Within PBEsol, a Janus monolayer of SnS-type Si2SeTe with the SiSe half above and the SiTe half below (in a form with no polar shift, on the polar form's lattice) (remark: not checked against measurements; the gap closes away from the polar form, so it's sensitive to the k-mesh; the gap closes, so it's sensitive to the k-mesh) is found to have an energy relative to the polar form of 74.53 meV per 4-atom cell. Within PBEsol on HSE06 geometries, interstitial Ir in 4H-SiC (P63mc) (4H polytype, charge 0, spin 1/2, about C1 symmetry, nucleus: C with 4 Si at 1.82 to 1.90 Å, 2.84 Å from the atom with the most spin) is found to have an isotropic ¹³C hyperfine coupling a of 16.8 MHz, an axial ¹³C hyperfine coupling b (A∥ = a + 2b) of 3.07 MHz and a net spin on the atom (in its Voronoi cell) of 0.029 electrons.